Relaxed structures from a DFT study of the W vacancy on Si/W-terminated C11b WSi2(110)

They can include metastable forms and reference structures, such as a clean host or a free molecule. Learned potentials proposed many of the starting structures, and made any amorphous part.

A slab (Si120W59), relaxed in r2SCAN with the first 72 atoms held:
179
Lattice="0.1087 -15.7009 0 13.4892 7.8505 0 0 0 24" pbc="T T F"
W 2.339 -11.776 6.5
Si 0.083 -10.461 6.5
Si 4.597 -10.461 6.5
Si 2.311 -9.165 6.5
Si 6.825 -9.165 6.5
W 0.054 -7.851 6.5
W 4.569 -7.85 6.5
W 9.083 -7.85 6.5
Si 2.313 -6.536 6.5
Si 6.827 -6.536 6.5
Si 11.342 -6.536 6.5
Si 4.54 -5.24 6.5
Si 9.055 -5.24 6.5
Si 13.569 -5.24 6.5
W 2.284 -3.925 6.5
W 6.799 -3.925 6.5
W 11.313 -3.925 6.5
Si 0.028 -2.611 6.5
Si 4.543 -2.611 6.5
Si 9.057 -2.611 6.5
Si 2.256 -1.314 6.5
Si 6.771 -1.314 6.5
Si 11.285 -1.314 6.5
W 0 0 6.5
W 4.514 0 6.5
W 9.029 0 6.5
Si 2.258 1.314 6.5
Si 6.773 1.314 6.5
Si 11.287 1.314 6.5
Si 4.486 2.611 6.5
Si 9.001 2.611 6.5
Si 13.515 2.611 6.5
W 6.745 3.925 6.5
W 11.259 3.925 6.5
Si 9.003 5.24 6.5
Si 11.231 6.536 6.5
Si 1.225 -12.424 8.771
Si 3.453 -11.127 8.771
W 1.197 -9.813 8.771
W 5.711 -9.813 8.771
Si 3.455 -8.499 8.771
Si 7.969 -8.499 8.771
Si 1.168 -7.202 8.771
Si 5.683 -7.202 8.771
Si 10.197 -7.202 8.771
W 3.427 -5.888 8.771
W 7.941 -5.888 8.771
W 12.456 -5.888 8.771
Si 1.17 -4.574 8.771
Si 5.685 -4.574 8.771
Si 10.199 -4.574 8.771
Si 3.398 -3.277 8.771
Si 7.913 -3.277 8.771
Si 12.427 -3.277 8.771
W 1.142 -1.963 8.771
W 5.657 -1.963 8.771
W 10.171 -1.963 8.771
Si 3.401 -0.648 8.771
Si 7.915 -0.648 8.771
Si 12.43 -0.648 8.771
Si 1.114 0.648 8.771
Si 5.628 0.648 8.771
Si 10.143 0.648 8.771
W 3.372 1.963 8.771
W 7.887 1.963 8.771
W 12.401 1.963 8.771
Si 5.631 3.277 8.771
Si 10.145 3.277 8.771
Si 7.859 4.574 8.771
Si 12.373 4.574 8.771
W 10.117 5.888 8.771
Si 12.375 7.202 8.771
Si 2.364 -14.385 11.03
Si 4.601 -13.081 11.042
W 2.335 -11.779 11.029
Si 0.073 -10.459 11.034
Si 4.594 -10.464 11.044
Si 2.318 -9.157 11.031
W 4.578 -7.857 11.018
Si 2.31 -6.546 11.024
Si 6.829 -6.538 11.043
Si 4.555 -5.24 11.032
Si 9.061 -5.233 11.043
Si 13.571 -5.234 11.046
W 2.289 -3.934 11.011
W 6.796 -3.92 11.021
W 11.314 -3.927 11.037
Si 0.017 -2.628 11.046
Si 4.536 -2.617 11.038
Si 9.045 -2.607 11.041
Si 2.267 -1.314 11.015
Si 6.77 -1.307 11.042
Si 11.281 -1.304 11.039
W 4.511 0.008 11.025
W 9.014 0.012 11.028
W 13.536 0.001 11.016
Si 11.262 1.305 11.025
Si 13.523 2.612 11.011
W 6.751 3.928 11.042
W 11.263 3.935 11.032
Si 6.84 -9.16 11.051
W 9.104 -7.862 11.067
W 13.585 -7.854 11.051
Si 11.338 -6.536 11.063
Si 6.764 1.317 11.058
Si 8.999 2.618 11.057
Si 9.01 5.239 11.086
Si 11.242 6.526 11.079
W 3.442 -5.91 13.244
W 1.185 -1.992 13.218
W 12.384 1.93 13.218
Si 1.251 -15.034 13.256
W 3.458 -13.731 13.286
Si 1.205 -12.392 13.323
Si 5.717 -12.423 13.33
Si 3.445 -11.116 13.325
W 1.2 -9.798 13.254
W 5.718 -9.812 13.288
Si 3.46 -8.507 13.312
Si 1.186 -7.203 13.302
Si 5.699 -7.198 13.32
W 7.936 -5.862 13.273
W 12.466 -5.868 13.338
Si 1.175 -4.65 13.271
Si 5.671 -4.581 13.314
Si 10.178 -4.539 13.327
Si 3.389 -3.307 13.333
Si 7.897 -3.256 13.323
Si 12.418 -3.235 13.314
W 5.638 -1.964 13.284
W 10.151 -1.931 13.27
Si 3.374 -0.681 13.3
Si 7.892 -0.638 13.34
Si 12.431 -0.647 13.323
Si 5.591 0.642 13.33
Si 10.136 0.671 13.338
W 7.877 1.978 13.335
Si 10.141 3.276 13.296
Si 7.969 -11.118 13.36
Si 7.974 -8.474 13.362
Si 12.492 -8.465 13.365
Si 10.212 -7.172 13.373
Si 12.359 4.449 13.359
W 10.156 5.874 13.405
W 4.583 -7.859 15.436
W 0.091 -7.776 15.429
W 2.148 -4.032 15.423
W 6.746 -3.897 15.44
W 11.263 -3.803 15.444
W 13.184 5.725 15.353
W 6.8 -11.759 15.478
W 2.284 -11.746 15.455
W 9.094 -7.741 15.495
Si 13.518 -7.431 15.464
W 4.376 -0.048 15.452
W 9.025 0.036 15.477
Si 13.067 3.115 15.476
Si 2.378 -14.312 15.625
Si 4.509 -13.078 15.627
Si 4.58 -10.438 15.627
Si 8.926 -10.362 15.633
Si 0.079 -10.297 15.592
Si 2.306 -9.146 15.607
Si 6.773 -9.125 15.634
Si 2.381 -6.587 15.606
Si 6.825 -6.486 15.627
Si 4.458 -5.252 15.603
Si 8.97 -5.158 15.629
Si 4.48 -2.662 15.609
Si 9.016 -2.54 15.608
Si 6.666 -1.342 15.626
Si 11.237 -1.252 15.614
Si 6.615 1.249 15.635
Si 11.402 1.306 15.596
Si 11.236 -6.295 15.704
Si 13.449 -4.924 15.714
Si 2.22 -1.557 15.686
Si 8.611 2.435 15.877
Si 10.959 -9.376 16.057

A slab (Si120W59), relaxed in r2SCAN with the first 72 atoms held:
179
Lattice="0.1087 -15.7009 0 13.4892 7.8505 0 0 0 24" pbc="T T F"
W 2.339 -11.776 6.5
Si 0.083 -10.461 6.5
Si 4.597 -10.461 6.5
Si 2.311 -9.165 6.5
Si 6.825 -9.165 6.5
W 0.054 -7.851 6.5
W 4.569 -7.85 6.5
W 9.083 -7.85 6.5
Si 2.313 -6.536 6.5
Si 6.827 -6.536 6.5
Si 11.342 -6.536 6.5
Si 4.54 -5.24 6.5
Si 9.055 -5.24 6.5
Si 13.569 -5.24 6.5
W 2.284 -3.925 6.5
W 6.799 -3.925 6.5
W 11.313 -3.925 6.5
Si 0.028 -2.611 6.5
Si 4.543 -2.611 6.5
Si 9.057 -2.611 6.5
Si 2.256 -1.314 6.5
Si 6.771 -1.314 6.5
Si 11.285 -1.314 6.5
W 0 0 6.5
W 4.514 0 6.5
W 9.029 0 6.5
Si 2.258 1.314 6.5
Si 6.773 1.314 6.5
Si 11.287 1.314 6.5
Si 4.486 2.611 6.5
Si 9.001 2.611 6.5
Si 13.515 2.611 6.5
W 6.745 3.925 6.5
W 11.259 3.925 6.5
Si 9.003 5.24 6.5
Si 11.231 6.536 6.5
Si 1.225 -12.424 8.771
Si 3.453 -11.127 8.771
W 1.197 -9.813 8.771
W 5.711 -9.813 8.771
Si 3.455 -8.499 8.771
Si 7.969 -8.499 8.771
Si 1.168 -7.202 8.771
Si 5.683 -7.202 8.771
Si 10.197 -7.202 8.771
W 3.427 -5.888 8.771
W 7.941 -5.888 8.771
W 12.456 -5.888 8.771
Si 1.17 -4.574 8.771
Si 5.685 -4.574 8.771
Si 10.199 -4.574 8.771
Si 3.398 -3.277 8.771
Si 7.913 -3.277 8.771
Si 12.427 -3.277 8.771
W 1.142 -1.963 8.771
W 5.657 -1.963 8.771
W 10.171 -1.963 8.771
Si 3.401 -0.648 8.771
Si 7.915 -0.648 8.771
Si 12.43 -0.648 8.771
Si 1.114 0.648 8.771
Si 5.628 0.648 8.771
Si 10.143 0.648 8.771
W 3.372 1.963 8.771
W 7.887 1.963 8.771
W 12.401 1.963 8.771
Si 5.631 3.277 8.771
Si 10.145 3.277 8.771
Si 7.859 4.574 8.771
Si 12.373 4.574 8.771
W 10.117 5.888 8.771
Si 12.375 7.202 8.771
Si 2.365 -14.385 11.035
Si 4.6 -13.082 11.04
W 2.333 -11.778 11.03
W 6.851 -11.775 11.025
Si 0.076 -10.464 11.035
Si 4.591 -10.46 11.043
Si 2.318 -9.155 11.033
Si 6.833 -9.156 11.046
W 0.053 -7.851 11.02
W 4.568 -7.842 11.032
W 9.092 -7.847 11.039
Si 2.305 -6.533 11.035
Si 6.823 -6.537 11.038
Si 4.544 -5.225 11.036
Si 9.064 -5.234 11.039
W 2.284 -3.929 11.013
W 6.799 -3.92 11.021
W 11.317 -3.93 11.039
Si 9.048 -2.61 11.04
Si 2.282 -1.319 11.012
Si 6.772 -1.31 11.034
Si 11.288 -1.306 11.04
W 4.516 0.004 11.022
W 9.024 0.006 11.029
Si 6.76 1.313 11.041
Si 11.281 1.311 11.036
Si 8.999 2.614 11.037
W 11.257 3.924 11.031
Si 13.503 5.218 11.022
Si 9.106 -10.46 11.058
Si 11.341 -6.541 11.063
Si 0.042 -5.238 11.059
Si 13.573 -5.241 11.053
Si 4.53 -2.618 11.061
Si 11.235 6.533 11.066
W 13.485 7.839 11.061
W 1.164 -1.979 13.214
W 3.466 -13.728 13.283
Si 1.211 -12.399 13.332
Si 5.724 -12.422 13.32
Si 3.449 -11.12 13.323
Si 7.961 -11.123 13.321
W 1.195 -9.799 13.261
W 5.714 -9.817 13.279
W 10.21 -9.809 13.303
Si 3.462 -8.508 13.326
Si 7.977 -8.492 13.343
Si 1.178 -7.2 13.285
Si 5.701 -7.21 13.328
W 3.434 -5.882 13.282
W 7.947 -5.881 13.266
Si 5.694 -4.58 13.291
Si 10.185 -4.554 13.321
Si 7.91 -3.266 13.326
Si 12.421 -3.247 13.315
W 5.645 -1.969 13.292
W 10.156 -1.936 13.274
Si 3.384 -0.657 13.313
Si 7.895 -0.641 13.323
Si 12.427 -0.645 13.327
Si 1.148 0.665 13.275
Si 5.613 0.651 13.336
Si 10.139 0.663 13.331
W 7.868 1.962 13.285
W 12.416 1.956 13.281
Si 10.112 3.27 13.319
Si 12.362 4.508 13.31
Si 12.464 -8.496 13.39
Si 10.207 -7.19 13.358
W 12.467 -5.889 13.354
Si 1.202 -4.586 13.412
Si 3.387 -3.292 13.397
W 6.827 -11.768 15.444
W 0.089 -7.804 15.439
W 6.775 -3.934 15.444
W 11.273 -3.83 15.441
W 4.447 -0.01 15.45
W 8.999 0.023 15.444
W 11.234 3.85 15.448
W 13.36 5.747 15.409
W 2.308 -11.759 15.457
W 4.581 -7.859 15.466
W 9.124 -7.81 15.487
Si 13.558 -7.442 15.5
Si 2.353 -6.665 15.523
Si 4.661 -5.357 15.527
Si 2.441 -14.325 15.636
Si 4.579 -13.094 15.624
Si 4.602 -10.461 15.614
Si 0.081 -10.336 15.601
Si 2.303 -9.177 15.618
Si 6.817 -9.168 15.608
Si 6.88 -6.536 15.624
Si 9.004 -5.187 15.607
Si 4.6 -2.592 15.601
Si 9.046 -2.554 15.623
Si 2.363 -1.707 15.569
Si 6.72 -1.299 15.622
Si 11.228 -1.264 15.615
Si 6.764 1.335 15.631
Si 11.341 1.318 15.634
Si 8.943 2.597 15.649
Si 13.463 2.74 15.598
Si 8.955 5.179 15.614
Si 11.254 -6.321 15.718
Si 13.47 -4.954 15.732
Si 10.968 6.346 15.949

A slab (Si120W59), relaxed in r2SCAN with the first 72 atoms held:
179
Lattice="0.1087 -15.7009 0 13.4892 7.8505 0 0 0 24" pbc="T T F"
W 2.339 -11.776 6.5
Si 0.083 -10.461 6.5
Si 4.597 -10.461 6.5
Si 2.311 -9.165 6.5
Si 6.825 -9.165 6.5
W 0.054 -7.851 6.5
W 4.569 -7.85 6.5
W 9.083 -7.85 6.5
Si 2.313 -6.536 6.5
Si 6.827 -6.536 6.5
Si 11.342 -6.536 6.5
Si 4.54 -5.24 6.5
Si 9.055 -5.24 6.5
Si 13.569 -5.24 6.5
W 2.284 -3.925 6.5
W 6.799 -3.925 6.5
W 11.313 -3.925 6.5
Si 0.028 -2.611 6.5
Si 4.543 -2.611 6.5
Si 9.057 -2.611 6.5
Si 2.256 -1.314 6.5
Si 6.771 -1.314 6.5
Si 11.285 -1.314 6.5
W 0 0 6.5
W 4.514 0 6.5
W 9.029 0 6.5
Si 2.258 1.314 6.5
Si 6.773 1.314 6.5
Si 11.287 1.314 6.5
Si 4.486 2.611 6.5
Si 9.001 2.611 6.5
Si 13.515 2.611 6.5
W 6.745 3.925 6.5
W 11.259 3.925 6.5
Si 9.003 5.24 6.5
Si 11.231 6.536 6.5
Si 1.225 -12.424 8.771
Si 3.453 -11.127 8.771
W 1.197 -9.813 8.771
W 5.711 -9.813 8.771
Si 3.455 -8.499 8.771
Si 7.969 -8.499 8.771
Si 1.168 -7.202 8.771
Si 5.683 -7.202 8.771
Si 10.197 -7.202 8.771
W 3.427 -5.888 8.771
W 7.941 -5.888 8.771
W 12.456 -5.888 8.771
Si 1.17 -4.574 8.771
Si 5.685 -4.574 8.771
Si 10.199 -4.574 8.771
Si 3.398 -3.277 8.771
Si 7.913 -3.277 8.771
Si 12.427 -3.277 8.771
W 1.142 -1.963 8.771
W 5.657 -1.963 8.771
W 10.171 -1.963 8.771
Si 3.401 -0.648 8.771
Si 7.915 -0.648 8.771
Si 12.43 -0.648 8.771
Si 1.114 0.648 8.771
Si 5.628 0.648 8.771
Si 10.143 0.648 8.771
W 3.372 1.963 8.771
W 7.887 1.963 8.771
W 12.401 1.963 8.771
Si 5.631 3.277 8.771
Si 10.145 3.277 8.771
Si 7.859 4.574 8.771
Si 12.373 4.574 8.771
W 10.117 5.888 8.771
Si 12.375 7.202 8.771
Si 2.366 -14.383 11.037
Si 4.602 -13.082 11.047
W 2.333 -11.782 11.031
W 6.858 -11.771 11.04
Si 0.074 -10.464 11.038
Si 4.589 -10.464 11.04
Si 2.316 -9.16 11.033
Si 6.836 -9.156 11.044
W 4.573 -7.854 11.017
Si 2.31 -6.549 11.025
Si 6.824 -6.537 11.039
Si 4.554 -5.24 11.031
Si 9.06 -5.236 11.044
W 2.285 -3.929 11.019
W 6.796 -3.918 11.02
W 11.315 -3.931 11.037
Si 0.027 -2.616 11.009
Si 4.54 -2.615 11.038
Si 9.046 -2.612 11.038
Si 2.279 -1.316 11
Si 6.773 -1.307 11.042
Si 11.284 -1.31 11.038
W 4.51 0.006 11.031
W 9.021 0.014 11.034
W 13.534 0.006 11.026
Si 11.274 1.305 11.036
Si 8.989 2.614 11.03
Si 13.523 2.602 11.024
W 11.262 3.924 11.032
Si 9.116 -10.453 11.082
Si 11.344 -9.16 11.075
W 9.099 -7.856 11.061
Si 11.335 -6.535 11.072
Si 13.569 -5.238 11.051
Si 6.758 1.316 11.053
W 13.485 7.837 11.063
W 3.436 -5.903 13.246
W 1.156 -1.998 13.242
Si 12.418 4.515 13.202
Si 1.253 -15.033 13.267
W 3.469 -13.733 13.295
Si 1.206 -12.401 13.336
Si 5.724 -12.414 13.334
Si 3.448 -11.118 13.324
W 1.197 -9.807 13.259
W 5.704 -9.807 13.275
Si 3.452 -8.504 13.312
Si 1.176 -7.212 13.307
Si 5.693 -7.195 13.316
W 7.931 -5.869 13.268
Si 1.189 -4.629 13.292
Si 5.678 -4.576 13.314
Si 10.177 -4.555 13.327
Si 3.41 -3.299 13.318
Si 7.9 -3.258 13.323
Si 12.415 -3.243 13.322
W 5.639 -1.955 13.283
W 10.149 -1.937 13.263
Si 3.38 -0.672 13.315
Si 12.421 -0.652 13.321
Si 7.893 -0.638 13.336
Si 5.607 0.652 13.344
Si 10.135 0.652 13.339
W 7.879 1.98 13.314
W 12.373 1.976 13.3
Si 10.1 3.276 13.255
Si 7.965 -11.096 13.357
Si 7.968 -8.482 13.357
Si 12.433 -8.45 13.396
Si 10.206 -7.191 13.411
W 12.465 -5.878 13.35
W 10.141 5.878 13.354
W 13.183 5.713 15.282
W 0.058 -7.831 15.437
W 4.563 -7.843 15.432
W 2.23 -3.984 15.427
W 6.765 -3.904 15.443
W 11.267 -3.845 15.446
Si 11.294 3.764 15.363
W 2.306 -11.761 15.456
W 6.847 -11.733 15.469
W 9.062 -7.753 15.524
Si 13.532 -7.454 15.477
W 4.411 -0.027 15.457
W 9.017 0.039 15.466
Si 2.408 -14.303 15.638
Si 4.56 -13.072 15.645
Si 0.098 -10.362 15.62
Si 4.588 -10.44 15.618
Si 2.29 -9.162 15.614
Si 6.736 -9.12 15.631
Si 2.355 -6.554 15.607
Si 6.84 -6.497 15.594
Si 0.129 -5.305 15.588
Si 4.483 -5.24 15.59
Si 8.982 -5.159 15.609
Si 4.53 -2.629 15.624
Si 9.029 -2.549 15.612
Si 6.696 -1.318 15.632
Si 11.227 -1.315 15.623
Si 8.907 -10.223 15.691
Si 11.226 -6.35 15.744
Si 13.463 -4.973 15.732
Si 2.251 -1.498 15.682
Si 11.346 1.173 15.685
Si 6.712 1.306 15.653
Si 8.835 2.554 15.696

A slab (Si120W59), relaxed in r2SCAN with the first 72 atoms held:
179
Lattice="0.1087 -15.7009 0 13.4892 7.8505 0 0 0 24" pbc="T T F"
W 2.339 -11.776 6.5
Si 0.083 -10.461 6.5
Si 4.597 -10.461 6.5
Si 2.311 -9.165 6.5
Si 6.825 -9.165 6.5
W 0.054 -7.851 6.5
W 4.569 -7.85 6.5
W 9.083 -7.85 6.5
Si 2.313 -6.536 6.5
Si 6.827 -6.536 6.5
Si 11.342 -6.536 6.5
Si 4.54 -5.24 6.5
Si 9.055 -5.24 6.5
Si 13.569 -5.24 6.5
W 2.284 -3.925 6.5
W 6.799 -3.925 6.5
W 11.313 -3.925 6.5
Si 0.028 -2.611 6.5
Si 4.543 -2.611 6.5
Si 9.057 -2.611 6.5
Si 2.256 -1.314 6.5
Si 6.771 -1.314 6.5
Si 11.285 -1.314 6.5
W 0 0 6.5
W 4.514 0 6.5
W 9.029 0 6.5
Si 2.258 1.314 6.5
Si 6.773 1.314 6.5
Si 11.287 1.314 6.5
Si 4.486 2.611 6.5
Si 9.001 2.611 6.5
Si 13.515 2.611 6.5
W 6.745 3.925 6.5
W 11.259 3.925 6.5
Si 9.003 5.24 6.5
Si 11.231 6.536 6.5
Si 1.225 -12.424 8.771
Si 3.453 -11.127 8.771
W 1.197 -9.813 8.771
W 5.711 -9.813 8.771
Si 3.455 -8.499 8.771
Si 7.969 -8.499 8.771
Si 1.168 -7.202 8.771
Si 5.683 -7.202 8.771
Si 10.197 -7.202 8.771
W 3.427 -5.888 8.771
W 7.941 -5.888 8.771
W 12.456 -5.888 8.771
Si 1.17 -4.574 8.771
Si 5.685 -4.574 8.771
Si 10.199 -4.574 8.771
Si 3.398 -3.277 8.771
Si 7.913 -3.277 8.771
Si 12.427 -3.277 8.771
W 1.142 -1.963 8.771
W 5.657 -1.963 8.771
W 10.171 -1.963 8.771
Si 3.401 -0.648 8.771
Si 7.915 -0.648 8.771
Si 12.43 -0.648 8.771
Si 1.114 0.648 8.771
Si 5.628 0.648 8.771
Si 10.143 0.648 8.771
W 3.372 1.963 8.771
W 7.887 1.963 8.771
W 12.401 1.963 8.771
Si 5.631 3.277 8.771
Si 10.145 3.277 8.771
Si 7.859 4.574 8.771
Si 12.373 4.574 8.771
W 10.117 5.888 8.771
Si 12.375 7.202 8.771
Si 0.094 -13.08 11.036
W 2.346 -11.79 11.034
Si 0.084 -10.466 11.038
Si 4.595 -10.469 11.042
Si 9.089 -10.459 11.001
Si 2.322 -9.164 11.038
Si 6.827 -9.16 11.038
Si 11.341 -9.16 11.009
W 4.571 -7.857 11.02
W 9.083 -7.846 11.019
W 13.595 -7.849 11.032
Si 2.307 -6.54 11.043
Si 6.813 -6.536 11.031
Si 11.334 -6.527 11.024
Si 4.544 -5.239 11.039
Si 9.058 -5.227 11.025
W 6.795 -3.921 11.017
W 11.323 -3.932 11.026
Si 4.532 -2.619 11.044
Si 9.052 -2.615 11.033
Si 6.778 -1.312 11.04
Si 11.294 -1.312 11.038
W 4.51 -0.005 11.04
W 9.034 0.007 11.031
W 13.542 0.005 11.037
Si 2.27 1.311 11.031
Si 6.765 1.306 11.047
Si 9.002 2.607 11.037
W 6.749 3.919 11.031
W 2.269 -3.92 11.061
Si 0.024 -2.616 11.075
Si 2.252 -1.323 11.082
Si 11.288 1.313 11.05
Si 4.501 2.609 11.053
Si 13.522 2.61 11.072
W 11.263 3.939 11.063
W 10.212 -9.778 13.242
Si 12.439 -8.44 13.202
W 7.932 -5.873 13.246
Si 1.232 -12.428 13.339
Si 3.475 -11.138 13.336
Si 7.987 -11.104 13.315
W 1.219 -9.839 13.263
W 5.728 -9.821 13.283
Si 3.468 -8.518 13.323
Si 7.957 -8.476 13.318
Si 1.19 -7.221 13.327
Si 5.69 -7.2 13.314
Si 10.179 -7.147 13.292
W 3.436 -5.906 13.268
W 12.484 -5.901 13.301
Si 5.675 -4.58 13.316
Si 10.191 -4.563 13.307
Si 7.916 -3.271 13.312
Si 12.435 -3.274 13.321
W 5.664 -1.969 13.275
W 10.17 -1.968 13.259
Si 7.92 -0.658 13.324
Si 12.442 -0.682 13.322
Si 1.159 0.649 13.256
Si 5.644 0.638 13.334
Si 10.161 0.625 13.336
W 3.379 1.945 13.314
W 7.898 1.957 13.295
Si 5.652 3.273 13.344
Si 10.115 3.258 13.267
Si 1.161 -4.585 13.411
Si 3.4 -3.294 13.357
W 1.119 -1.953 13.353
Si 3.403 -0.68 13.357
W 12.392 1.952 13.35
Si 12.424 4.524 13.396
W 11.567 6.061 15.282
W 0.1 -7.93 15.446
W 4.603 -7.872 15.443
W 9.137 -7.791 15.427
Si 13.559 -7.684 15.363
W 6.805 -3.933 15.433
W 11.309 -3.944 15.437
W 2.351 -11.814 15.466
W 2.305 -4.022 15.524
W 4.521 -0.043 15.468
W 9.061 -0.014 15.456
Si 11.324 3.528 15.475
W 6.847 3.952 15.457
Si 0.14 -10.461 15.623
Si 4.671 -10.458 15.632
Si 2.339 -9.226 15.612
Si 6.837 -9.148 15.624
Si 2.385 -6.617 15.609
Si 6.885 -6.536 15.59
Si 11.236 -6.467 15.588
Si 4.527 -5.278 15.594
Si 9.012 -5.221 15.608
Si 4.632 -2.655 15.631
Si 9.078 -2.613 15.614
Si 11.269 -1.413 15.62
Si 6.78 -1.335 15.618
Si 6.808 1.296 15.645
Si 8.959 2.527 15.638
Si 9.117 -10.278 15.681
Si 0.141 -5.425 15.743
Si 13.51 -5.099 15.686
Si 2.46 -1.553 15.69
Si 11.394 1.048 15.732
Si 2.425 1.371 15.696
Si 4.546 2.619 15.653

A slab (Si120W59), relaxed in r2SCAN with the first 72 atoms held:
179
Lattice="0.1087 -15.7009 0 13.4892 7.8505 0 0 0 24" pbc="T T F"
W 2.339 -11.776 6.5
Si 0.083 -10.461 6.5
Si 4.597 -10.461 6.5
Si 2.311 -9.165 6.5
Si 6.825 -9.165 6.5
W 0.054 -7.851 6.5
W 4.569 -7.85 6.5
W 9.083 -7.85 6.5
Si 2.313 -6.536 6.5
Si 6.827 -6.536 6.5
Si 11.342 -6.536 6.5
Si 4.54 -5.24 6.5
Si 9.055 -5.24 6.5
Si 13.569 -5.24 6.5
W 2.284 -3.925 6.5
W 6.799 -3.925 6.5
W 11.313 -3.925 6.5
Si 0.028 -2.611 6.5
Si 4.543 -2.611 6.5
Si 9.057 -2.611 6.5
Si 2.256 -1.314 6.5
Si 6.771 -1.314 6.5
Si 11.285 -1.314 6.5
W 0 0 6.5
W 4.514 0 6.5
W 9.029 0 6.5
Si 2.258 1.314 6.5
Si 6.773 1.314 6.5
Si 11.287 1.314 6.5
Si 4.486 2.611 6.5
Si 9.001 2.611 6.5
Si 13.515 2.611 6.5
W 6.745 3.925 6.5
W 11.259 3.925 6.5
Si 9.003 5.24 6.5
Si 11.231 6.536 6.5
Si 1.225 -12.424 8.771
Si 3.453 -11.127 8.771
W 1.197 -9.813 8.771
W 5.711 -9.813 8.771
Si 3.455 -8.499 8.771
Si 7.969 -8.499 8.771
Si 1.168 -7.202 8.771
Si 5.683 -7.202 8.771
Si 10.197 -7.202 8.771
W 3.427 -5.888 8.771
W 7.941 -5.888 8.771
W 12.456 -5.888 8.771
Si 1.17 -4.574 8.771
Si 5.685 -4.574 8.771
Si 10.199 -4.574 8.771
Si 3.398 -3.277 8.771
Si 7.913 -3.277 8.771
Si 12.427 -3.277 8.771
W 1.142 -1.963 8.771
W 5.657 -1.963 8.771
W 10.171 -1.963 8.771
Si 3.401 -0.648 8.771
Si 7.915 -0.648 8.771
Si 12.43 -0.648 8.771
Si 1.114 0.648 8.771
Si 5.628 0.648 8.771
Si 10.143 0.648 8.771
W 3.372 1.963 8.771
W 7.887 1.963 8.771
W 12.401 1.963 8.771
Si 5.631 3.277 8.771
Si 10.145 3.277 8.771
Si 7.859 4.574 8.771
Si 12.373 4.574 8.771
W 10.117 5.888 8.771
Si 12.375 7.202 8.771
Si 2.363 -14.384 11.046
Si 4.598 -13.085 11.045
W 2.332 -11.777 11.028
Si 0.074 -10.465 11.035
Si 4.592 -10.466 11.041
Si 2.318 -9.16 11.033
Si 6.837 -9.159 11.044
W 0.053 -7.851 11.021
W 9.094 -7.853 11.046
W 4.57 -7.848 11.028
Si 2.307 -6.541 11.027
Si 6.825 -6.539 11.038
Si 0.04 -5.243 11.043
Si 4.552 -5.232 11.029
Si 9.06 -5.233 11.043
W 2.29 -3.932 11.015
W 6.797 -3.922 11.021
W 11.312 -3.924 11.036
Si 0.019 -2.62 11.023
Si 4.535 -2.613 11.05
Si 9.045 -2.61 11.041
Si 2.281 -1.308 11.023
Si 6.768 -1.311 11.045
Si 11.286 -1.305 11.04
W 4.509 0.002 11.036
W 9.024 0.008 11.028
Si 6.758 1.311 11.038
Si 11.283 1.309 11.04
Si 9.003 2.614 11.028
W 6.748 3.924 11.025
W 11.258 3.926 11.028
W 13.589 -7.852 11.056
Si 11.334 -6.533 11.059
Si 13.571 -5.236 11.053
Si 9.007 5.243 11.067
Si 11.233 6.535 11.07
W 1.16 -2 13.193
W 3.462 -13.718 13.294
Si 1.205 -12.406 13.331
Si 5.727 -12.429 13.319
Si 3.449 -11.127 13.324
Si 7.967 -11.123 13.316
W 1.195 -9.805 13.263
W 5.722 -9.827 13.271
Si 3.465 -8.524 13.32
Si 12.474 -8.45 13.346
Si 1.191 -7.213 13.289
Si 5.709 -7.224 13.323
W 3.447 -5.915 13.261
W 7.94 -5.875 13.269
W 12.456 -5.867 13.336
Si 1.215 -4.611 13.334
Si 5.679 -4.593 13.296
Si 10.175 -4.549 13.321
Si 3.397 -3.296 13.326
Si 7.894 -3.267 13.332
Si 12.414 -3.237 13.312
W 5.635 -1.989 13.305
W 10.152 -1.932 13.274
Si 7.887 -0.646 13.323
Si 12.431 -0.645 13.333
Si 1.155 0.642 13.306
Si 5.614 0.651 13.333
Si 10.145 0.663 13.329
W 7.881 1.965 13.271
W 12.429 1.96 13.289
Si 10.12 3.266 13.3
Si 12.38 4.499 13.266
W 10.232 -9.799 13.357
Si 7.982 -8.495 13.352
Si 10.201 -7.187 13.375
Si 3.373 -0.661 13.396
W 6.836 -11.775 15.444
W 0.104 -7.784 15.444
W 11.258 -3.817 15.436
W 9.005 0.017 15.432
W 11.246 3.862 15.436
W 13.11 5.767 15.357
W 2.293 -11.77 15.459
W 4.596 -7.896 15.457
W 9.091 -7.784 15.509
Si 13.497 -7.434 15.451
Si 2.396 -6.68 15.525
Si 4.631 -5.393 15.535
W 6.711 -3.933 15.452
Si 1.928 -3.075 15.49
W 4.523 0.035 15.483
Si 4.567 -13.057 15.628
Si 4.603 -10.475 15.601
Si 0.074 -10.33 15.604
Si 2.311 -9.191 15.619
Si 6.816 -9.179 15.604
Si 6.851 -6.543 15.621
Si 8.97 -5.167 15.613
Si 9.026 -2.557 15.609
Si 6.741 -1.321 15.625
Si 11.233 -1.256 15.615
Si 6.769 1.324 15.599
Si 11.332 1.317 15.648
Si 13.499 2.745 15.604
Si 8.929 5.155 15.638
Si 11.225 -6.299 15.7
Si 13.449 -4.952 15.709
Si 4.513 -2.485 15.682
Si 2.37 1.336 15.69
Si 8.938 2.571 15.654
Si 10.954 -9.339 16.148
